Simulation summary

NO adsorbed on bare Mo(110), coverage 0.89 per nm², intact / r²SCAN+rVV10 / Q_Bader(adsorbate), net: -1.47 e / adsorption-induced work function change: 0.12 eV / adsorbate spin magnetic moment from Hirshfeld partitioning (absolute value): 0.00 μB
HCl/a-Si₃N₄ (4.3 NH₂ nm⁻², 4.3 NH nm⁻²), molecularly adsorbed at 0.86 per nm² / r²SCAN+rVV10 (remark: one small patch, and a learned potential made the glass; the surface is metastable, as it has a lower form; at best metastable, as a reacted form is lower in r2SCAN+rVV10) / Q_Bader(adsorbate), net: 0.00 e / adsorption-induced change in vacuum level, ΔE_vac: -0.18 eV
Ir(111) with adsorbed CHCHC / rev-vdW-DF2 / adsorbate net charge from Bader charge analysis: -0.48 e / ΔΦ upon adsorption (1 adsorbate per 1.03 nm²): -0.57 eV / highest harmonic wavenumber of the adsorbate: 3046 cm^-1
Sn(NMe2)4 adsorbed on chlorinated rutile TiO2(110), with 2.6 terminal Cl and 2.6 bridging Cl per nm², molecularly adsorbed at 0.87 per nm² / r²SCAN+rVV10 (remark: the gap nearly closes, so it's sensitive to the cell and method; a bond of the surface opens) / Q_Bader(adsorbate), net: 0.20 e / adsorption-induced change in vacuum level, ΔE_vac: -1.35 eV
SiH4 adsorbed on bare W(110), coverage 0.88 per nm², intact / r²SCAN+rVV10 (remark: partly dissociated, with a bond stretched by over 18%; at best metastable, as a reacted form is lower in r2SCAN+rVV10) / Q_Bader(adsorbate), net: -0.73 e / adsorption-induced work function change: -0.24 eV
InCp adsorbed on α-cristobalite SiO2(101) with 4.9 single silanols per nm², molecularly adsorbed at 0.61 per nm² / r²SCAN+rVV10 / Q_Bader(adsorbate), net: 0.05 e / adsorption-induced change in vacuum level, ΔE_vac: -0.36 eV
Ni(PF₃)₂ adsorbate on the Al/Ni-terminated NiAl(110) facet / rev-vdW-DF2 / adsorbate net charge from Bader charge analysis: -0.48 e / ΔΦ upon adsorption (1 adsorbate per 0.94 nm²): 0.37 eV / highest harmonic wavenumber of the adsorbate: 847 cm^-1
SiCl2CH3 adsorbed on Si-terminated NbSi2(10-12) / rev-vdW-DF2 / adsorbate net charge from Bader charge analysis: -0.23 e / ΔΦ upon adsorption (1 adsorbate per 1.53 nm²): -0.20 eV / highest harmonic wavenumber of the adsorbate: 3028 cm^-1
BuSH adsorbed on bare RuAl(110), molecularly adsorbed at 1.00 per nm² / r²SCAN+rVV10 (remark: at best metastable, as a reacted form is lower in r2SCAN+rVV10) / Q_Bader(adsorbate), net: -0.10 e / adsorption-induced work function change: -1.16 eV
O₂ adsorbed on amorphous Al₂O₃ with 7.2 F per nm², molecularly adsorbed at 0.90 per nm² / r²SCAN+rVV10 (remark: one small patch, and a learned potential made the glass; the surface is metastable, as it has a lower form) / Q_Bader(adsorbate), net: 0.00 e / adsorption-induced change in vacuum level, ΔE_vac: -0.30 eV / adsorbate spin magnetic moment from Hirshfeld partitioning (absolute value): 1.95 μB
Co(0001) with adsorbed CCHCHC / rev-vdW-DF2 / adsorbate net charge from Bader charge analysis: -1.02 e / ΔΦ upon adsorption (1 adsorbate per 0.85 nm²): -0.46 eV / highest harmonic wavenumber of the adsorbate: 3062 cm^-1
Ru(101̄1) with adsorbed CH₃C(CH₂)C(CH₂)(CH₃)O / rev-vdW-DF2 / adsorbate net charge from Bader charge analysis: -0.94 e / ΔΦ upon adsorption (1 adsorbate per 0.93 nm²): -0.88 eV / highest harmonic wavenumber of the adsorbate: 3044 cm^-1
GaMe3 adsorbed on a free monolayer of MoS2, with one top S in 16 missing, molecularly adsorbed at 0.72 per nm² / r²SCAN+rVV10 / Q_Bader(adsorbate), net: -0.02 e / adsorption-induced change in vacuum level, ΔE_vac: 0.10 eV
CH3N adsorbed on Si-terminated hexagonal MoSi2(10-11) / rev-vdW-DF2 / adsorbate net charge from Bader charge analysis: -1.38 e / ΔΦ upon adsorption (1 adsorbate per 1.07 nm²): -0.41 eV / highest harmonic wavenumber of the adsorbate: 3009 cm^-1
C₂H₄ adsorbate on the clean (111) surface of rhodium, molecularly adsorbed at 1.01 per nm² / r²SCAN+rVV10 / Q_Bader(adsorbate), net: -0.06 e / adsorption-induced work function change: -0.49 eV
SiH2N(CH3)2 adsorbed on Co/Si-terminated CoSi(100) / rev-vdW-DF2 / adsorbate net charge from Bader charge analysis: -0.09 e / ΔΦ upon adsorption (1 adsorbate per 1.17 nm²): -0.88 eV / highest harmonic wavenumber of the adsorbate: 3034 cm^-1
pyridine adsorbed on hydroxylated β-Ga2O3(010), with 5.8 terminal OH and 5.8 bridging OH per nm², molecularly adsorbed at 0.73 per nm² / r²SCAN+rVV10 / Q_Bader(adsorbate), net: 0.11 e / adsorption-induced change in vacuum level, ΔE_vac: -0.73 eV
EtI adsorbed on TiN(111), with a full layer of NH in the places of the next N, molecularly adsorbed at 1.08 per nm² / r²SCAN+rVV10 (remark: an idealized termination) / Q_Bader(adsorbate), net: 0.00 e / adsorption-induced work function change: 0.27 eV
SiH₄ on fluorinated monoclinic ZrO₂(1̄11) with 18.0 F/nm², molecularly adsorbed at 0.75 per nm² / r²SCAN+rVV10 (remark: the surface is metastable, as it has a lower form) / Q_Bader(adsorbate), net: 0.07 e / adsorption-induced change in vacuum level, ΔE_vac: -0.32 eV
adsorbed SiCl on the Si-terminated (011) surface of MnP-type RhSi (axis convention b < a < c) / rev-vdW-DF2 / adsorbate net charge from Bader charge analysis: 0.31 e / ΔΦ upon adsorption (1 adsorbate per 1.58 nm²): 0.10 eV / highest harmonic wavenumber of the adsorbate: 526 cm^-1
adsorbed AlCl₃ on the hydroxylated (001) surface of monoclinic HfO₂, with 7.6 bridging OH groups per nm², molecularly adsorbed at 0.95 per nm² / r²SCAN+rVV10 (remark: at best metastable, as a reacted form is lower in r2SCAN+rVV10) / Q_Bader(adsorbate), net: 0.07 e / adsorption-induced change in vacuum level, ΔE_vac: 0.74 eV
freestanding monolayer h-BN with adsorbed SiCl₄, molecularly adsorbed at 0.74 per nm² / r²SCAN+rVV10 / Q_Bader(adsorbate), net: 0.00 e / adsorption-induced change in vacuum level, ΔE_vac: -0.01 eV
EtNH2 adsorbed on bare C54-TiSi2(001), molecularly adsorbed at 0.64 per nm² / r²SCAN+rVV10 (remark: the thin slab distorts; the surface is metastable, as it has a lower form) / Q_Bader(adsorbate), net: 0.03 e / adsorption-induced work function change: -0.58 eV
atomic Cl adsorbed on Al-terminated θ-CuAl2(001) precovered with 2.7 Al per nm², 1.46 nm² cell / rev-vdW-DF2 / adsorbate net charge from Bader charge analysis: -0.82 e / work function change upon adsorption, ΔΦ: 0.37 eV / highest harmonic wavenumber of the adsorbate: 310 cm^-1
Co(PF₂)(PF₃) adsorbate on the Al/Co-terminated CoAl(110) facet / rev-vdW-DF2 (remark: some starts fell apart, so it may be short-lived) / adsorbate net charge from Bader charge analysis: -0.62 e / ΔΦ upon adsorption (1 adsorbate per 0.91 nm²): 0.60 eV / highest harmonic wavenumber of the adsorbate: 842 cm^-1
O adatom on Pt(111) / rev-vdW-DF2 / adsorbate net charge from Bader charge analysis: -0.70 e / ΔΦ upon adsorption (1 adsorbate per 1.29 nm²): 0.02 eV / highest harmonic wavenumber of the adsorbate: 410 cm^-1
CHCHCCHCH bound to the Si-terminated (210) face of HfSi (unit cell with b < c < a) / rev-vdW-DF2 / adsorbate net charge from Bader charge analysis: -2.35 e / ΔΦ upon adsorption (1 adsorbate per 1.07 nm²): -0.43 eV / highest harmonic wavenumber of the adsorbate: 3018 cm^-1
N₂ on AlN(0001) where each top Al atom carries either NH₂ (three in four) or NH₃ (one in four), molecularly adsorbed at 1.00 per nm² / r²SCAN+rVV10 (remark: the slab has an unscreened polarization field) / Q_Bader(adsorbate), net: -0.01 e / adsorption-induced change in vacuum level, ΔE_vac: 0.01 eV
CH₂CHCC bound to the (001) face of β-Mo₂N terminated by both molybdenum and nitrogen / rev-vdW-DF2 (remark: the program warned about an electronic state) / adsorbate net charge from Bader charge analysis: -1.52 e / ΔΦ upon adsorption (1 adsorbate per 1.08 nm²): 0.13 eV / highest harmonic wavenumber of the adsorbate: 2998 cm^-1
CH₃C(CH₂)C(CH₂)CH₂ adsorbed on Ru/Si-terminated CsCl-type RuSi(110) / rev-vdW-DF2 / adsorbate net charge from Bader charge analysis: -0.75 e / ΔΦ upon adsorption (1 adsorbate per 0.97 nm²): -0.96 eV / highest harmonic wavenumber of the adsorbate: 3131 cm^-1
NH₂ adsorbed on 4H-SiC(0001) with monolayer H termination of the top Si atoms, molecularly adsorbed at 1.02 per nm² / r²SCAN+rVV10 (remark: at best metastable, as a reacted form is lower in r2SCAN+rVV10) / Q_Bader(adsorbate), net: -0.02 e / adsorption-induced change in vacuum level, ΔE_vac: -0.11 eV / adsorbate spin magnetic moment from Hirshfeld partitioning (absolute value): 0.94 μB
clean Ni(111) surface with adsorbed ethanol, molecularly adsorbed at 1.20 per nm² / r²SCAN+rVV10 / Q_Bader(adsorbate), net: 0.01 e / adsorption-induced work function change: -1.02 eV / adsorbate spin magnetic moment from Hirshfeld partitioning (absolute value): 0.02 μB